monoclinic In4Sn5 [No. 12] was studied in DFT-r2SCAN, where its unit-cell parameter a equals 9.905 angstrom, its b equals 4.805 angstrom, its c-axis length equals 10.29 angstrom, its ρ equals 7.202 g/cm3, its avg. NN distance rNN equals 3.195 angstrom and its β angle of the conventional unit cell equals 97.39 degrees.
Within DFT-r2SCAN, Cs at the Ba position in tetragonal Ba2SrAu [No. 123] (1/16 substitution) is found to have a unit-cell parameter a of 4.101 angstrom, a c-axis length of 10.95 angstrom, an average distance from the impurity site to the 5 nearest atoms of 3.760 angstrom and a volumetric strain based on volume per atom of 1.029 %.
Within DFT-r2SCAN, Pt at the Bi position in tetragonal Bi2O2Te [No. 139] (1/10 substitution) is found to have a unit-cell parameter a of 3.962 angstrom, a c-axis length of 13.77 angstrom, an average distance from the impurity site to the 4 nearest atoms of 2.664 angstrom and a volumetric strain based on volume per atom of 6.271 %.
Within DFT-r2SCAN, Ga substituting for Ge in Ag2HgGeSSe3 [Cm] (1 in 4) is found to have a unit-cell parameter a of 8.194 angstrom, a b of 8.294 angstrom, a c-axis length of 7.265 angstrom, an average distance from the impurity site to the 4 nearest atoms of 2.383 angstrom and a volumetric strain based on volume per atom of -0.130 %.
Within DFT-r2SCAN, Cd at the Zn position (next to 2 Ni and 7 Zn) in orthorhombic NiZn6 [No. 63] (1/24 substitution) is found to have a unit-cell parameter a of 7.307 angstrom, a b of 6.474 angstrom, a c-axis length of 8.355 angstrom, an average distance from the impurity site to the 9 nearest atoms of 2.804 angstrom and a volumetric strain based on volume per atom of 1.852 %.
Within DFT-r2SCAN, P at the N position (site 4 of 5) in orthorhombic HfZr6C2N5 [No. 44] (1/10 substitution) is found to have a unit-cell parameter a of 3.298 angstrom, a b of 4.661 angstrom, a c-axis length of 23.19 angstrom, an average distance from the impurity site to the 6 nearest atoms of 2.482 angstrom and a volumetric strain based on volume per atom of 3.711 %.
rhombohedral Ru2IrCo2 [No. 160] was studied in DFT-PBEsol, where its unit-cell parameter a equals 2.621 angstrom and its c-axis length equals 31.32 angstrom.
monoclinic Ti4NbAl5 [No. 8] was studied in DFT-r2SCAN, where its unit-cell parameter a equals 17.51 angstrom, its b equals 2.900 angstrom and its c-axis length equals 6.671 angstrom.
hexagonal Ti [No. 191] was studied in DFT-r2SCAN, where its unit-cell parameter a equals 9.137 angstrom and its c-axis length equals 8.471 angstrom. Experimentally, it has a = 4.625, c = 2.813 Å (ω, hP2, metastable, decompressed).
Within DFT-r2SCAN, tetragonal AuSn [No. 123] is found to have a unit-cell parameter a of 3.569 angstrom, a c-axis length of 3.430 angstrom, a ρ of 12.00 g/cm3, an avg. NN distance rNN of 3.051 angstrom and a min. internuclear distance of 3.051 angstrom. Experiment gives AuSn (P63/mmc) a density of 11.833 g/cm³ (287.8 K, specific gravity of alloy at this composition).
Within r2SCAN+rVV10, trigonal Sn2Sb2Se5 [No. 164] is found to have a unit-cell parameter a of 4.111 angstrom and a c-axis length of 16.61 angstrom.
Within DFT-HSE06, Hg3Zn3Se4Te2 [Cm] is found to have a unit-cell parameter a of 15.88 angstrom, a b of 4.303 angstrom and a c-axis length of 10.26 angstrom.
Within DFT-r2SCAN, ZrVNb6 [Amm2] is found to have a unit-cell parameter a of 4.558 angstrom, a b of 6.669 angstrom, a c-axis length of 9.473 angstrom, a ρ of 8.070 g/cm3, an avg. NN distance rNN of 2.802 angstrom and a V–neighbour distance averaged over the 14 closest atoms of 3.039 angstrom.
Within DFT-PBEsol, Fe3Co2Ni7 [Pmmm] is found to have a unit-cell parameter a of 3.455 angstrom, a b of 3.496 angstrom and a c-axis length of 10.49 angstrom.
Cd substituting for In (6-fold site) in Pd2In3 [P-3m1] (1 in 18) was studied in DFT-r2SCAN, where its unit-cell parameter a equals 4.562 angstrom, its c-axis length equals 5.539 angstrom, its average distance from the impurity site to the 6 nearest atoms equals 2.788 angstrom and its volumetric strain based on volume per atom equals -0.014 %.
Hf at the Ti position in rhombohedral TiVMo2O6 [No. 146] (1/4 substitution) was studied in DFT-r2SCAN (remark: doubtful: the cells may differ in a second way, such as a distortion that only some of them made, so their differences needn't come from the stated change), where its unit-cell parameter a equals 5.036 angstrom, its c-axis length equals 14.91 angstrom, its average distance from the impurity site to the 6 nearest atoms equals 2.099 angstrom and its volumetric strain based on volume per atom equals 1.705 %.